MACE-MPA-0 (machine-learned potential) predicts that GaIn2ScO6 in R3 (+3% isotropic strain within the (0001) plane) has a strain energy of 21.37 meV/atom and an average of the two in-plane principal stresses (tension taken as positive) of 9.296 GPa. DFT-PBEsol gives SnTiS4 in Imma (-3% isotropic strain within the (001) plane) a strain energy of 9.869 meV/atom and an average of the two in-plane principal stresses (tension taken as positive) of -2.593 GPa. PET-OMat-S (machine-learned potential) gives Al4GaAs5 in R3m (-1% isotropic strain within the (11-20) plane) a strain energy of 2.032 meV/atom and an average of the two in-plane principal stresses (tension taken as positive) of -1.406 GPa. PBE+D3(BJ) predicts that AlB5N6 in P-62m (+1.5% isotropic strain within the (0001) plane) has a strain energy of 12.04 meV/atom and an average of the two in-plane principal stresses (tension taken as positive) of 14.12 GPa. PET-MAD-S 1.6 (machine-learned potential) gives GaAl11 in Amm2 (+2.25% shear strain between [010] and [001]) a strain energy of 0.716 meV/atom and a tangential stress of 0.663 GPa. PET-OMat-S (machine-learned potential) gives Ni6CoMn in P4/mmm (-1.6% isotropic strain within the (001) plane) a strain energy of 4.406 meV/atom and an average of the two in-plane principal stresses (tension taken as positive) of -4.182 GPa. GFN1-xTB (tight binding) predicts that Si2GeSn in R3m (+1% uniaxial deformation along [0001], cell otherwise fixed) has a strain energy of 1.014 meV/atom and a tension-positive uniaxial stress of 1.319 GPa. DFT-PBE gives Mo2WTaSi8 in I-4m2 (+1% isotropic strain within the (001) plane) a strain energy of 3.690 meV/atom and an average of the two in-plane principal stresses (tension taken as positive) of 4.278 GPa. r²SCAN+D3(BJ) predicts that MgZnCl4 in P-4m2 (-1% uniaxial strain along [110]) has a strain energy of 0.099 meV/atom and a tension-positive uniaxial stress of -0.133 GPa. PET-MAD-S 1.6 (machine-learned potential) gives β-Si3N4 in P63/m (+3% uniaxial strain along [11-20], other dimensions held) a strain energy of 11.40 meV/atom and a tension-positive uniaxial stress of 11.64 GPa. DFT (LDA) gives ScGe2SbTe5 in P3m1 (-0.8% uniaxial strain along [1-100]) a strain energy of 0.360 meV/atom and a tension-positive uniaxial stress of -0.533 GPa. MACE-MPA-0 (machine-learned potential) gives Sn2ZnGeO4 in Cm (-2.4% isotropic strain within the (100) plane) a strain energy of 8.669 meV/atom and an average of the two in-plane principal stresses (tension taken as positive) of -3.596 GPa.